r²SCAN predicts that an ordered substitutional alloy with Ge occupying 1/16 of the W sites in W (Im-3m) (charge-neutral W15Ge cell with Pm-3m symmetry, uniaxial tensile loading along [100], all other stress components relaxed to zero) has a bond length d of the most stretched W–W pair at a tensile strain of 12.5% of 3.598 Å, a bond length d of the most stretched W–W pair at a tensile strain of 15% of 3.668 Å, a bond length d of the most stretched W–W pair at a tensile strain of 16.2% of 3.704 Å and a bond length d of the most stretched W–W pair at a tensile strain of 17.5% of 3.731 Å.